Simulation summary

AlB2-type scandium diboride (P6/mmm), F substitutional on B, site fraction 1/16 by SevenNet-0 (machine-learned potential) -> substitution energy E_sub -0.38 eV
monoclinic tungsten diphosphide, Sb substitutional on W, site fraction 1/12 by PET-MAD-S 1.6 (machine-learned potential) -> substitution energy E_sub 3.91 eV
TiCl2 (titanium(II) chloride) (Fmm2), Nb substitutional on Ti, site fraction 1/12 by rev-vdW-DF2 -> substitution energy E_sub 2.00 eV
Cu3Na2FrP2 (R-3m), Rb substitutional on Fr, site fraction 1/4 by GGA-PBEsol -> substitution energy E_sub -0.12 eV
SnZnY2 (P-1), As substitutional on Sn, site fraction 1/8 by HSE -> substitution energy E_sub -1.12 eV
Sc2YN3 (Cmcm), Si substitutional on N (next to 2 Sc and 3 Y), site fraction 1/18 by r²SCAN -> substitution energy E_sub 6.47 eV
NiTe (nickel monotelluride) (R3m), Se substitutional on Te, site fraction 1/15 by optB88-vdW (remark: doubtful: it includes the strain energy of another functional's geometry) -> substitution energy E_sub -0.10 eV
γ-nickel, substitutional W impurity, site fraction 1/27 by MACE-MPA-0 (machine-learned potential) -> substitution energy E_sub -0.27 eV
Ge2Si3C3 (Pm), In substitutional on Ge (site 2 of 2), site fraction 1/8 by GGA-PBEsol -> substitution energy E_sub 0.07 eV
AuCuO2 (I4_122), Ge substitutional on Au, site fraction 1/8 by PET-MAD-S 1.6 (machine-learned potential) -> substitution energy E_sub -4.25 eV
Pb3Mg3P2TeO14 (P321), Sb substitutional on P, site fraction 1/4 by r²SCAN -> substitution energy E_sub 5.31 eV
MnCd2SbO6 (C2/m), Cu substitutional on Cd, site fraction 1/8 by AM05 (remark: not the ground state; doubtful: it includes the strain energy of another functional's geometry) -> substitution energy E_sub 2.26 eV